At the HSE06 hybrid DFT level, Zn on Hf's site near the interface of amorphous HfO2 on amorphous InGaZnO4 (5.5 Å into the amorphous HfO2 from interface 2, at a site bonded to 7 O) (remark: one site in one model; a metastable level; this method missed its lab check; includes rebonding) shows an energy of the vertical -1 → -2 charge transition level measured from the valence band edge of amorphous InGaZnO4 of 3.20 eV, a lattice relaxation energy following the vertical -1 → -2 transition of 1.86 eV and a 1D configuration coordinate offset ΔQ, charge states -1/-2 of 13.6 amu^½ Å.
According to r2SCAN on r2SCAN+rVV10 geometries, a free-standing Hf0.5Zr0.5O2 slab (parent phase: polar orthorhombic Pca21, orientation: (101), cation layers: 8) (polar axis c, Hf and Zr in alternate planes, at -3% biaxial strain, bare) (remark: not checked against measurements) has a relative energy of the identically strained bulk counterpart (unstrained monoclinic P21/c bulk taken as zero) of 145.3 meV per cation.
At the r2SCAN meta-GGA level, a Si vacancy with added 3 H near the interface of SiO2 on the polar faces of 4H-SiC (0.7 Å into the 4H-SiC from interface 1, the Si face, (0001), of 4H-SiC against SiO2) (remark: one site in one model; not checked against measurements) shows a binding energy (positive if bound) relative to 3 free H atoms (Fermi level at the CBM of 4H-SiC) of 10.98 eV.
According to PBEsol (partly with r2SCAN force constants) + T-matrix and Boltzmann transport, interstitial Cl in cubic GaAs (charge +1, no free-carrier scattering, 1e20 defects/cm³) (remark: the same calculation in r2SCAN missed its lab check on dopants that give free carriers; the defect's scattering is probably a little low; from a small supercell, whose images affect the defect strongly; rough, as an atom is too loosely held to be harmonic) has a loss of lattice thermal conductivity (LTC) at room temperature of 46 % and an increase in thermal resistivity at room temperature of 24 m K/kW.
According to DFT (PBEsol), migration of C atoms through the bulk iridium lattice (remark: the same calculation in r2SCAN missed its lab check) has a diffusion activation energy Q, including any defect formation of 1.73 eV.
According to RPBE on r2SCAN geometries, the recoil ejection of H from the surface of Si(111), with one H on each top Si atom, then modified (added H: 1.7 per nm²) (kick along the outward normal to the H atom, which has 1 H-Si bond to the surface and is outermost, 1.15 nm² cell at 0 K) (remark: the same calculation in r2SCAN missed its lab check on differences between elements' cohesive energies) has an energy to remove a neutral H atom to infinity without relaxation of 3.30 eV.
According to PBEsol ΔSCF on r2SCAN+rVV10 geometries, a surface Zr atom (bonded to 6 O, and to As of the adsorbate; 1.6 Å below the adsorbate-free surface's top heavy atom) beside intact adsorbed AsH3 on hydroxylated m-ZrO2(-111) at a bridging OH coverage of 4.5 nm⁻² (coverage 0.75 per nm²) (remark: its lab check passed, but had no case like this; less sure for a transition metal in a compound) has a Zr 3d5/2 relative binding energy (substrate line set to zero) of -0.24 eV.
According to HSE06 on r2SCAN geometries, an O atom (bonded to 1 In and 3 Zn at 1.96 to 2.13 Å) in amorphous In-Zn oxide (In:Zn = 1:1) (defect-free, quenched sample 6) (remark: such values missed their lab check; a learned potential made the glass; the sign means little, as η is near 1) has a ¹⁷O C_Q of -2.26 MHz.
At the r2SCAN+rVV10 level, wurtzite AlN alloyed with Ti at 2.08% of the metal sites and C at 2.08% of the non-metal sites (stress-free, one quasi-random Al47TiCN47 cell, uniform polarization reversal through the layered hexagonal structure) (remark: this method missed its lab check; real films switch at far lower fields) shows an intrinsic switching field from the maximum slope of the energy path, forward of 29.9 MV/cm and an intrinsic coercive field from the maximum slope of the switching path, backward of 28.8 MV/cm.
According to HSE06 hybrid DFT, interstitial hydrogen near the interfaces of SiO2 with the two polar faces of Al0.25Ga0.75N (3.6 Å into the amorphous SiO2 from interface 1, the metal face, (0001), of Al0.25Ga0.75N against SiO2, bonded to 1 O at charge +1, bonded to 1 Si at charge -1) (remark: one site in one model; the defect moves or rebonds away from this site; not converged with the cell's size; its depth differs with its charge; this method missed its lab check) has an effective correlation energy U_eff at charge state 0 of -3.08 eV.
At the PBEsol on HSE06 geometries level, Re on Ga's site in wurtzite GaN (space group P63mc) (charge +3, spin 1/2, about Cs symmetry, nucleus: Ga with 4 N at 1.91 to 2.09 Å, 3.29 Å from the atom with the most spin) shows a ⁶⁹Ga quadrupole coupling constant of 47.1 MHz and a spin-up minus spin-down electron count in the atom's Voronoi cell of 0.003 electrons.
According to HSE06 ΔSCF, an Al atom (bonded to 4 O at 1.71 to 1.78 Å; 3.0 Å from the defect's centre; 5.8 Å into the amorphous Al2O3 from the interface at the Si face (0001) of 4H-SiC) at an O vacancy (charge +2; 2.9 Å into the amorphous Al2O3 from the interface at the Si face (0001) of 4H-SiC) in a stack of Al2O3/4H-SiC(0001) (remark: atoms' shifts narrowly missed their lab check; one small model of the interface; includes a wider rearrangement of the stack; atoms move off their sites; the frozen core made Al's shifts 12% off in test molecules) has a ΔBE (Al 2p, same atom, with defect minus without) of 0.26 eV.
At the r2SCAN+rVV10//rev-vdW-DF2 level, the surface reaction Hf(NH2)I3(ads) → Hf(HI)(NH)I2(ads) on HfN(100) with Hf/N termination (remark: the same calculation in rev-vdW-DF2 missed its lab check) shows an intrinsic activation energy of the surface step, from the adsorbed reactant of 2.94 eV.
According to DFT (PBEsol), palladium impurity at the (20-21)[1-210] symmetric tilt boundary in hexagonal close-packed ruthenium (one solute atom per 0.72 nm²) (remark: only its sign in r2SCAN was checked against measurements) has a Rice-Wang strengthening energy per solute atom (positive = strengthening, negative = embrittling), solute in its most stable site on either fracture surface of -0.55 eV.
At the r2SCAN meta-GGA level, Cr hopping between interstitial positions in Si2N2O (space group #36) (path: the lowest for long-range travel along one line, charge +1) (remark: the supercell may bias an open shell's anisotropy; not checked against measurements) shows a lowest principal value of the elastic dipole difference, saddle point minus orientation-averaged ground state (positive = expansive) of 2.7 eV, a second-largest eigenvalue of the migration dipole tensor P_sad − ⟨Pgs⟩, ground state averaged over its orientations, positive sign for dilation of 2.9 eV and a highest principal value of the activation elastic dipole tensor (saddle point minus orientation-averaged ground state, positive for expansion) of 8.7 eV.
At the DD-PBE0 on HSE06 geometries level, substitutional O on the N site paired with antisite Si on the N sublattice in β-Si3N4 (charge -1, spin 1/2, on the N site with 3 Si at a mean 1.74 Å and the N site with 3 Si at a mean 1.74 Å, about C1 symmetry, nucleus: N with 3 Si at 1.65 to 1.75 Å, 1.75 Å from the atom with the most spin) shows an isotropic ¹⁴N hfcc of 9.04 MHz, a ¹⁴N anisotropic hyperfine constant b (A∥ = a + 2b) of 1.90 MHz, a quadrupolar coupling constant CQ for nitrogen-14 of -1.94 MHz and a spin-up minus spin-down electron count in the atom's Voronoi cell of 0.039 electrons.
According to r2SCAN meta-GGA, a-In-Ga-Zn-O (In:Ga:Zn = 4:1:1) containing an O_i defect (remark: a learned potential made the glass; not checked against measurements, and a related check on crystals missed) has a standard deviation among sites of the thermodynamic charge transition level (0/-2) of 0.19 eV and a standard deviation across defect sites of the 0/-2 thermodynamic transition level measured from the valence band edge of 0.20 eV.
At the r2SCAN meta-GGA level, an In atom (bonded to 5 O; 3.96 Å from the defect) at interstitial H (charge -1; as H on metal; nearest metals In at 1.7 Å, In at 2.5 Å, In at 3.1 Å, In at 3.3 Å and In at 3.4 Å) in non-crystalline In-Zn oxide of metal composition In:Zn = 5:1 (remark: such values missed their lab check, which had only other elements; a learned potential made the glass; usually not the lowest form at this charge; includes a lasting rearrangement of the glass) shows a ¹¹⁵In C_Q of 271 MHz and an electric field gradient asymmetry parameter of 0.80.
At the transition-state theory with Eckart tunneling on r2SCAN-D4//ωB97X-D3(BJ) level, the gas-phase abstraction Cu(P(CH3)3)(acac) + H → Cu(P(CH2)(CH3)2)(acac) + H2 (acac: acetylacetonate) (remark: not checked against measurements) shows a log10 k at 100 °C (high-pressure limit, k in cm³ molecule⁻¹ s⁻¹) of -10.8, a log10 k at 200 °C (high-pressure limit, k in cm³ molecule⁻¹ s⁻¹) of -10.7, a log10 k at 300 °C (high-pressure limit, k in cm³ molecule⁻¹ s⁻¹) of -10.6 and a log10 k at 400 °C (high-pressure limit, k in cm³ molecule⁻¹ s⁻¹) of -10.6.
At the HSE06 hybrid DFT level, Sc on Hf's site next to Ti on Hf's site in HfO2 (space group Pca21) (charge 0, spin 1/2, about C1 symmetry, nucleus: Sc with 7 O at 2.05 to 2.38 Å, part of the defect, 2.38 Å from the atom with the most spin) (remark: transition-metal guests' couplings missed their lab check; a lower, rearranged state exists; the electron may be partly the host's own) shows a ⁴⁵Sc HFC principal component Aii (smallest by absolute value) of -5.21 MHz, an intermediate-magnitude principal value of the ⁴⁵Sc hyperfine tensor of -7.39 MHz, an eigenvalue of the hyperfine matrix A(⁴⁵Sc) with the largest absolute value of -7.69 MHz and a ⁴⁵Sc hyperfine A_iso (core-polarization term) of 0.69 MHz.
According to HSE06 hybrid DFT, substitutional O on the N site paired with a B vacancy defect in h-BN (space group #194) (at the measured lattice, charge -1, spin 1/2, about C2v symmetry, nucleus: B with 3 N at 1.43 to 1.45 Å, 3.77 Å from the atom with the most spin, mean of 2 alike) has a ¹¹B nuclear quadrupole coupling eQV_zz/h of 3.70 MHz, an asymmetry parameter η of 0.10, a spin-up minus spin-down electron count in the atom's Voronoi cell of 0.002 electrons and a p-orbital spin population in the atom's PAW sphere of 0.001 electrons.
According to B3LYP-D4/C-PCM, water-mediated scission of the Si-Si σ bond in SiH3-SiH3 in the aqueous phase (silicon cluster model) (1 further explicit water, in pure water, direct path with no adduct) (remark: this method missed its lab check) has a G(top) − G(bottom) at 25 °C for the two points that set the ωB97M-V barrier of 168.3 kJ mol⁻¹.
At the HSE06 ΔSCF on r2SCAN+rVV10 geometries level, a surface Al atom (bonded to 3 O, and to Cl of the adsorbate; 0.2 Å below the adsorbate-free surface's top heavy atom) beside intact adsorbed SiMe3Cl on clean surface of Al2O3 in the amorphous phase (coverage 0.90 per nm²) (remark: its lab check passed, but had no case like this; one small patch, and a learned potential made the glass; its calibration, in a metal, may not carry over; at best metastable, as a reacted form is lower) shows an Al 2p3/2 core-level binding energy (CLBE, from the surface's pre-adsorption vacuum level, aligned to one measured peak) of 79.59 eV.
According to r2SCAN meta-GGA, a Zn atom (bonded to 4 O; 3.71 Å from the defect) at an O vacancy holding one H (charge +1; as H on metal; the missing O was bonded to 4 Zn; nearest metals Zn at 1.9 Å, Zn at 1.9 Å, Zn at 2.0 Å, Zn at 2.5 Å and Zn at 3.5 Å) in non-crystalline In-Zn oxide of metal composition In:Zn = 1:2 (remark: such values missed their lab check; a learned potential made the glass) has a ⁶⁷Zn quadrupole coupling constant (C_Q) of 17.2 MHz and an electric field gradient asymmetry parameter of 0.11.
At the DFT (PBEsol) level, the band of the Ge-Cl stretch of Cl bonded to Ge (one mode per cell) at the reacting site before the step MoO2Cl* → MoO2* + Cl* (earlier: MoO2Cl2 dissociates at its bond to Cl) on clean Ge(100)-p(2×2) with buckled dimers (1.3 nm² cell) shows a harm. freq. of 367 cm⁻¹.
According to binary-encounter-Bethe (BEB) theory on G0W0 levels//ωB97X-D3(BJ), gaseous Ir(CO)3 (name: tricarbonyliridium) (remark: not checked against measurements) has an electron-impact ionization rate constant (Maxwellian EEDF, Te = 2 eV) of 7.2e-16 m³/s, an electron-impact ionization rate constant (Maxwellian EEDF, Te = 3 eV) of 4.4e-15 m³/s, an electron-impact ionization rate constant (Maxwellian EEDF, Te = 5 eV) of 2.3e-14 m³/s and an electron-impact ionization rate constant (Maxwellian EEDF, Te = 10 eV) of 1.1e-13 m³/s.
According to rev-vdW-DF2, the reaction Ru(Me-amd)(CO)2* → Ru(Me-amd)(CO)* + CO* on Al/Ru-terminated RuAl(110) (Me-amd: N,N'-dimethylacetamidinate) (remark: an earlier saddle may be higher) has a r(Ru···O) of the scissile bond in the transition structure of 2.79 Å, a magnitude of the imaginary frequency at the transition state in the rigid-slab approximation of 107 cm⁻¹, a net Bader charge on the adsorbate in the activated complex of -1.61 e and a ZPE correction to Ea,fwd of -0.01 eV.
According to G0W0@ωB97X-D3(BJ)//ωB97X-D3(BJ), gaseous SnCl2(NMe2)2 (name: dichlorobis(dimethylamido)tin) (remark: not checked against measurements) has a BE of occupied level 8 (levels counted from the highest, degeneracies grouped) of 13.1 eV, a BE of occupied level 9 (levels counted from the highest, degeneracies grouped) of 13.4 eV, a BE of occupied level 10 (levels counted from the highest, degeneracies grouped) of 14.2 eV, a BE of occupied level 11 (levels counted from the highest, degeneracies grouped) of 14.9 eV, a BE of occupied level 12 (levels counted from the highest, degeneracies grouped) of 15.4 eV and a BE of occupied level 13 (levels counted from the highest, degeneracies grouped) of 15.8 eV.
According to r2SCAN+rVV10, the band of the Zn-C stretch of CH2 bonded to C and Zn (mixed with the bend of OH bonded to Hf and Si; one mode per cell) at the reacting site after the step Hf-O-H* + ZnEt2 → Hf-O-ZnEt* + C2H6 (earlier: HfCl4 binds at O-H and loses Cl as HCl, then H2O replaces the grafted group's Cl with OH, releasing HCl (three times)) on α-cristobalite SiO2(101) with 4.9 single silanols per nm² (1.6 nm² cell) (remark: the product may have lower forms) has a ⟨d⟩ of the stretching bonds of 1.921 Å and a bond-projected interatomic force constant in Cartesian coordinates of 12.2 eV/Å².
At the TASK on r2SCAN geometries level, α-Ga2O3 (R-3c) with Si on 6.25% of the Ga sites (2.6×10²¹ cm⁻³) (periodic array of neutral dopants, at the undoped r2SCAN lattice, no spin-orbit coupling) (remark: not checked against measurements) shows an EF − E_CBM of the pure host at equal electron concentration with a homogeneous compensating background charge of 1.740 eV.
At the r2SCAN+rVV10 with HSE06 band edges level, substitutional vanadium on the Ge site in Ge4SeS3 (space group #2) (an ordered alloy, on the 2i site with 3 S neighbours at a mean 2.44 Å, in the growth that favours it most, with chemical potentials relative to the elements of -2.26 eV for V and 0 eV for Ge) (remark: not checked against measurements) shows a formation energy at the VBM for charge state +1 of 1.10 eV, a formation energy at the VBM for charge state 0 of 1.16 eV and a defect formation enthalpy with the Fermi energy at midgap of 1.16 eV.
At the r2SCAN+rVV10 level, centrosymmetric orthorhombic (Pbcn) Hf0.5Zr0.5O2 with Ti dopants on 12.5% of the metal sites (clamped to the polar phase's (111) plane at +2% biaxial strain, in its own lowest orientation, one quasi-random Hf14Zr14Ti4O64 cell) shows a CN_eff(O) of 2.9 and an average first-shell bond length of O of 2.076 Å.